## Cu on an Al site at the Σ9 (221)[1-10] symmetric tilt grain boundary of CsCl-structured RuAl, one solute per 0.80 nm² of GB, occupying the most loosely packed Al site
r²SCAN results
remark: not checked against measurements
energy change on moving the solute from a substitutional site in bulk RuAl to the segregation site: -0.28 eV